Simulation summary

[hybrid DFT (HSE06)] beta-Si3N4 (P63/m, no. 176), pair made of a vacancy on the N sublattice and a C atom occupying a N lattice site (V_N–C_N), charge -1, spin 1/2, on the N site with 3 Si at a mean 1.73 Å and the N site with 3 Si at a mean 1.74 Å, about Cs symmetry, nucleus: N with 3 Si at 1.72 to 1.77 Å, 4.22 Å from the atom with the most spin, mean of 2 alike: principal component of A(¹⁴N) with the smallest absolute value = 7.31 MHz, ¹⁴N HFC principal value Aii (second largest in magnitude) = 7.36 MHz, principal ¹⁴N hyperfine coupling constant of largest magnitude = 11.0 MHz, core spin-polarisation contribution to the ¹⁴N Fermi contact term = -0.97 MHz